[ωB97M-V/SMD//B3LYP-D4 with 12 explicit outer waters] association equilibrium [TiO(OH)4]²⁻ + C2H5NO2 ⇄ [TiO(C2H4NO2)(OH)3(H2O)]²⁻ in aqueous medium, ligand, in any protonation state: glycinate (remark: not checked against measurements, and ωB97M-V/SMD's mean absolute error on binding constants is 1.8 log units): logarithmic equilibrium constant log K at 25 °C = 2.1, ΔG°_rxn(25 °C) = -12.1 kJ mol⁻¹
[r2SCAN+rVV10] F-substituted hydroxylated α-Al2O3(0001), initially 15.3 bridging OH per nm², with 15.3 per nm² of them replaced by F, reaction OH(surface) + 1/2 F2(g) → F(surface) + 1/2 O2(g) + 1/2 H2(g), 1.37 nm² cell (remark: not checked against measurements): mean differential reaction energy over the range from zero to this coverage = -0.80 eV
[optB88-vdW//rev-vdW-DF2] AlH(CH3)2* on Al/Ir-terminated IrAl(110) (remark: the same calculation in rev-vdW-DF2 missed its lab check on binding energies; a bond is so stretched that an adsorbate may be little more than its pieces): Gibbs adsorption energy within the harmonic approximation at 200 °C and 10 Pa = -1.49 eV, Gibbs adsorption energy within the harmonic approximation at 300 °C and 10 Pa = -1.24 eV, Gibbs adsorption energy within the harmonic approximation at 400 °C and 10 Pa = -0.99 eV
[HISS] α-quartz SiO2 (space group P3221), Te on O's site, net spin 2 μB at charge +2 and 1 μB at charge +1, in a metastable form at charge +1 (remark: such barriers missed their lab check, and real ones can be far lower): classical activation energy for hole capture at charge +1, from the CC diagram = 1.01 eV, Marcus hole-capture barrier, q = +1 = 0.90 eV
[GGA-PBEsol] cubic copper (space group Fm-3m), solute Si on the (100) surface, unreconstructed, with the step along [011], on the vicinal (9 -1 1) surface with terraces 11.4 Å wide, one Si per 7.6 Å of step, with Si in place of a step-edge Cu atom: z − z(unrelaxed step edge) = -0.17 angstrom, lateral offset from the unrelaxed step edge toward the lower terrace = -0.05 angstrom, minimum Si-Cu distance = 2.41 angstrom
[ωB97M-V//ωB97X-D3(BJ)] gas-phase dissociation SbCl3(PH3)⁺ (in loosely held pieces) → SbCl3 + PH3⁺ (remark: not checked against measurements; DFT may falsely share the charge between the ion's pieces): 0 K dissociation energy = 0.98 eV
[ωB97X-D3(BJ)] gaseous AlH(SiCl3)(CH3): dipole moment = 2.79 D
[r²SCAN] In-Zn-O in the amorphous phase (In:Zn at. ratio 1:3), O atom (bonded to 3 In and 1 Zn; to 2 In and 1 Zn without the defect; 3.57 Å from the defect) at an O vacancy (charge +2; the missing O was bonded to 4 In; nearest metals In at 2.2 Å, In at 2.5 Å, In at 2.6 Å, In at 2.6 Å and Zn at 2.9 Å) (remark: such values missed their lab check; a learned potential made the glass): nuclear quadrupole coupling constant C_Q of ¹⁷O = -2.36 MHz, EFG asymmetry parameter η = 0.25
[r²SCAN] sinoite (disilicon dinitride oxide), Ni atom occupying a Si lattice site, in its lowest form at each charge (remark: not checked against measurements): relaxation volume (charge state -2, electron reservoir at the VBM) = 14.8 Å^3, relaxation volume at charge -2, Fermi level at the bottom of the conduction band = -6.5 Å^3
[ωB97M-V/C-PCM//B3LYP-D4] the aqueous cleavage of the Si-H bond of Si(OH)F2-H by OH⁻, 3 further explicit waters, etchant at 1 mol/L, associative path (remark: this method missed its lab check): Δ‡G at 25 °C (greatest increase from the reactants or any preceding local minimum) = 74.6 kJ mol⁻¹, log10 of the Eyring rate constant per bond (s⁻¹) at 25 °C and 1 M etchant = -0.3
[DLPNO-CCSD(T)/CBS//B3LYP-D4 plus ωB97M-V/SMD solvation] CH3COOH(aq) + Si(NH2)3(NHSiH3)(aq) → Si(NH2)3(OC(O)(CH3))(aq) + SiH3(NH2)(aq), undissociated molecules at 1 mol/L in pure water, no explicit solvent (remark: checked against only a few measurements): reaction Gibbs energy Δ_rG at 25 °C = -24.4 kJ mol⁻¹
[ωB97M(2)//PBE0-D3(BJ)] gas-phase reaction HfEt4 + NH3 → HfEt3(NH2) + C2H6 (remark: not checked against measurements): heat of reaction at 298 K (ΔH, negative if exothermic) = -127.1 kJ mol⁻¹
[r2SCAN-D4//ωB97X-D3(BJ)] the gas-phase dissociation RuHF2 → RuHF + F (remark: not checked against measurements; a ground state's spin is unsure): bond dissociation energy at 0 K = 5.06 eV
[scalar-relativistic r2SCAN] an isolated pair of neutral He and W atoms, lowest electronic state found, relative to the separate atoms (remark: not checked against measurements; lacks spin-orbit coupling, which matters here): V(r = 0.6 Å) = 142.7 eV, V(r = 0.7 Å) = 85.11 eV, V(r = 0.8 Å) = 52.78 eV, V(r = 0.9 Å) = 33.46 eV, V(r = 1 Å) = 21.32 eV, V(r = 1.1 Å) = 13.59 eV
[r²SCAN] As-doped wurtzite GaN (2.08% anion substitution), stress-free, Ga48N47As cell (remark: not checked against measurements): a-axis lattice constant = 3.200 angstrom, unit-cell dimension along the c axis = 5.214 angstrom
[r2SCAN on r2SCAN+rVV10 geometries] a-SiOₓ (x = 1.5, Si44O66 model), reaction Si-O + H2O → Si-OH + H-O of one molecule with one Si-O bond, at one 1.64 Å bond picked for a low transition state, with the attacked Si bonded to 3 O and 1 Si, and the leaving O to 2 Si at an angle of 141° to the bond (remark: the same calculation in r2SCAN+rVV10 missed its lab check on reaction energies; the glass is a bond-switching model): overall reaction energy from the free gas molecule and guest-free glass to the product (negative if downhill) = 0.05 eV
[rev-vdW-DF2] elementary step CH3O* + * → HCHO* + H* on W(110) (remark: this method missed its lab check): barrier height from the adsorbed reactant to the transition state = 0.85 eV
[r2SCAN+rVV10] Ti(OiPr)4 adsorbed on amorphous HfO2 with 6.7 OH per nm², coverage 0.42 per nm², intact (remark: one small patch, and a learned potential made the glass): total Bader charge summed over the adsorbate atoms, net of nuclear charge = -0.02 e, E_vac(after adsorption) − E_vac(before adsorption) = -0.19 eV
[RPBE + a Boltzmann size-effect model] hexagonal Al5W (space group P6_322), averaged over orientations, single crystal with fully diffuse surfaces (remark: not checked against measurements; its bulk resistivity comes from a calculation that missed its lab check): square-wire resistivity at 295 K and 5 nm linewidth = 63.4 uOhm cm, square-wire resistivity at 295 K and 10 nm linewidth = 38.1 uOhm cm, square-wire resistivity at 295 K and 20 nm linewidth = 25.1 uOhm cm, square-wire resistivity at 295 K and 50 nm linewidth = 17.3 uOhm cm
[transition-state theory on rev-vdW-DF2//r2SCAN+rVV10] amorphous Si3N4 with 4.3 NH2 and 4.3 NH per nm², reaction [C2F3O2]* + MoO2Cl2 → Cl* + [C2F3O2]MoO2Cl at a full inhibitor layer of CF3COOH (bound by CF3COOH + NH2* → C2O2F3* + NH3; 3.4 per nm²), less one molecule per cell,, 1.16 nm² cell, gas at 10 Pa (remark: not checked against measurements; its edge-sharing tetrahedra may be unusually reactive; one patch of a glass that a learned potential made; the slab has a lower form; with estimated vibrations): decadic logarithm of the rate coefficient in s⁻¹ for reaction out of the adsorbed state at 400 °C = -1.6
[LAK on r2SCAN geometries] In-Ga-O in the amorphous phase (In:Ga at. ratio 1:2), Ga atom (bonded to 5 O; 2.66 Å from the defect) at interstitial H (charge -1; as a hydroxyl; nearest metals Ga at 2.5 Å, In at 2.6 Å, Ga at 2.7 Å, In at 2.7 Å and In at 3.5 Å) (remark: such values missed their lab check; a learned potential made the glass; metals trap two of the electrons, and in HSE06 such forms are almost never as stable as charge +1; includes a lasting rearrangement of the glass): ⁷¹Ga quadrupole coupling C_Q (eQV_zz/h) = 12.7 MHz
[r2SCAN+rVV10] Hf(NEtMe)4 adsorbed on bare AlN(10-10), coverage 0.59 per nm², intact (remark: partly dissociated, with a bond stretched by over 18%; at best metastable, as a reacted form is lower in r2SCAN+rVV10): shortest Hf_ads–N_surf bond distance = 2.25 angstrom, shortest N_ads–Al_surf bond distance = 1.92 angstrom, largest change in Hf-N bond length on adsorption = 0.495 angstrom, largest change in C-N bond length on adsorption = 0.055 angstrom, largest change in C-H bond length on adsorption = -0.019 angstrom
[r2SCAN on r2SCAN+rVV10 geometries] clean (110) surface of molybdenum, C atom (in C11H13Hf; bonded to 2 C and Hf, and to 2 Mo of the surface) of reacted HfCp2Me2 (split into C11H13Hf (on Mo) and CH3 (on Mo)), coverage 0.89 per nm² (remark: other products may be lower): ground-state partial charge on C from Bader analysis = -0.47 e, Bader atomic charge q(C) in the core-hole final state, hole charge counted = -1.26 e, extra electrons in the adsorbate's Bader volumes with the core hole relative to the ground state (overestimate of charge transfer) = 0.78
[r²SCAN] In-Ga-O in the amorphous phase (In:Ga at. ratio 1:1), O atom (bonded to 3 Ga; 2.65 Å from the defect) at interstitial H (charge +1; as a hydroxyl; nearest metals Ga at 2.3 Å, Ga at 2.3 Å, Ga at 2.5 Å, Ga at 2.9 Å and In at 3.2 Å) (remark: such values missed their lab check; a learned potential made the glass): nuclear quadrupole coupling constant C_Q of ¹⁷O = 5.57 MHz, EFG asymmetry parameter η = 0.24